| compound | space group | system | theory | result |
|---|---|---|---|---|
| Rh4Co2Al3Pt3 | Cmmm | 2 + 2 superlattice | DFT (PBEsol) | ρ_calc 12.40 g cm⁻³; mean nearest-neighbour distance 2.549 Å; lattice parameter a 3.955 Å; b 11.85 Å; unit-cell parameter c 13.66 Å; mean interatomic distance between aluminum and its 8 nearest neighbouring atoms 2.518 Å |
| intermetallic Mn₂Ir₅Rh₅ | Pmma | (2+2) SL | DFT (PBEsol) | ρ_calc 16.27 g cm⁻³; mean nearest-neighbour distance 2.646 Å; lattice parameter a 11.31 Å; b 3.784 Å; unit-cell parameter c 7.561 Å; mean interatomic distance between rhodium and its 12 nearest neighbouring atoms 2.677 Å |
| cesium potassium silver fluoride CsKAgF₅ | Pmm2 | (2+2) SL | DFT (r2SCAN) | ρ_calc 3.875 g cm⁻³; mean nearest-neighbour distance 2.283 Å; lattice parameter a 4.299 Å; b 6.135 Å; unit-cell parameter c 12.18 Å; mean interatomic distance between cesium and its 10 nearest neighbouring atoms 3.128 Å |
| iridium tin germanide Ir₂SnGe | P3̄m1 | (2+2) SL | DFT (r2SCAN) | ρ_calc 13.37 g cm⁻³; mean nearest-neighbour distance 2.609 Å; lattice parameter a 3.836 Å; unit-cell parameter c 11.23 Å; mean interatomic distance between tin and its 6 nearest neighbouring atoms 2.658 Å; mean interatomic distance between germanium and its 6 nearest neighbouring atoms 2.587 Å |
| Y6Ga2CN | P4/mmm | 2 + 2 superlattice | DFT (r2SCAN) | ρ_calc 5.259 g cm⁻³; mean nearest-neighbour distance 2.586 Å; lattice parameter a 4.797 Å; unit-cell parameter c 19.18 Å; mean interatomic distance between nitrogen and its 6 nearest neighbouring atoms 2.391 Å; mean interatomic distance between carbon and its 6 nearest neighbouring atoms 2.405 Å |
| Zr₃SiB | Cmcm | - | DFT (r2SCAN) | ρ_calc 5.751 g cm⁻³; mean nearest-neighbour distance 2.471 Å; lattice parameter a 3.638 Å; b 10.93 Å; unit-cell parameter c 9.075 Å; mean interatomic distance between boron and its 6 nearest neighbouring atoms 2.393 Å |
| intermetallic RuCoCuGa | P4mm | - | DFT (PBEsol) | ρ_calc 10.04 g cm⁻³; mean nearest-neighbour distance 2.482 Å; lattice parameter a 2.926 Å; unit-cell parameter c 5.663 Å; mean interatomic distance between gallium and its 14 nearest neighbouring atoms 2.677 Å |
| CdHgTe2 | P3m1 | 1 + 1 superlattice | DFT (r2SCAN) | ρ_calc 6.654 g cm⁻³; mean nearest-neighbour distance 2.842 Å; lattice parameter a 4.640 Å; unit-cell parameter c 7.606 Å; mean interatomic distance between cadmium and its 4 nearest neighbouring atoms 2.842 Å; mean interatomic distance between mercury and its 4 nearest neighbouring atoms 2.848 Å |
| TiGeO₄ | Cmmm | (1+1) SL | hybrid DFT (HSE06) | ρ_calc 5.195 g cm⁻³; mean nearest-neighbour distance 1.904 Å; lattice parameter a 6.372 Å; b 6.405 Å; unit-cell parameter c 2.890 Å; mean interatomic distance between germanium and its 6 nearest neighbouring atoms 1.898 Å |
| Na₄SiGeO₆ | Cm | (2+2) SL | hybrid DFT (HSE06) | ρ_calc 2.972 g cm⁻³; mean nearest-neighbour distance 1.880 Å; lattice parameter a 6.172 Å; b 10.71 Å; unit-cell parameter c 9.766 Å; β (conventional cell) 90.01 degrees |
| titanium gallium carbide Ti₂GaC | R3m | - | DFT (r2SCAN) | ρ_calc 5.402 g cm⁻³; mean nearest-neighbour distance 2.284 Å; lattice parameter a 3.059 Å; unit-cell parameter c 20.20 Å; mean interatomic distance between titanium and its 3 nearest neighbouring atoms 2.105 Å |
| rubidium barium phosphide RbBaP | F4̄3m | - | hybrid DFT (HSE06) | ρ_calc 3.580 g cm⁻³; mean nearest-neighbour distance 3.369 Å; lattice parameter a 7.780 Å; mean interatomic distance between rubidium and its 4 nearest neighbouring atoms 3.369 Å |
| indium bismuth vanadium oxide InBiV₂O₈ | I4̄ | (1+1) SL | DFT (r2SCAN) | ρ_calc 6.463 g cm⁻³; mean nearest-neighbour distance 1.832 Å; lattice parameter a 5.021 Å; unit-cell parameter c 11.28 Å; mean interatomic distance between bismuth and its 8 nearest neighbouring atoms 2.418 Å; mean interatomic distance between indium and its 8 nearest neighbouring atoms 2.320 Å |
| TaNbPt₂Se₆Te₂ | P3m1 | (2+2) SL | r2SCAN+D3(BJ) | ρ_calc 8.263 g cm⁻³; mean nearest-neighbour distance 2.586 Å; lattice parameter a 3.652 Å; unit-cell parameter c 48.47 Å; mean interatomic distance between tantalum and its 6 nearest neighbouring atoms 2.703 Å; mean interatomic distance between niobium and its 6 nearest neighbouring atoms 2.712 Å |
| ZrPtSSe₃ | Cm | - | r2SCAN+D3(BJ) | ρ_calc 6.794 g cm⁻³; mean nearest-neighbour distance 2.511 Å; lattice parameter a 12.20 Å; b 3.710 Å; unit-cell parameter c 6.097 Å; β (conventional cell) 100.4 degrees |
| intermetallic Hf₄IrNi₂Zn | R3̄m | - | DFT (r2SCAN) | ρ_calc 13.51 g cm⁻³; mean nearest-neighbour distance 2.680 Å; lattice parameter a 4.501 Å; unit-cell parameter c 22.89 Å; mean interatomic distance between hafnium and its 14 nearest neighbouring atoms 2.982 Å |